SevenNet-0 (machine-learned potential) run on GeSi₂N₄ (#74), V(N)⁰ defect (next to 2 Ge and 2 Si), 28-atom cell, from the pure elements finished: formation enthalpy = 3.22 eV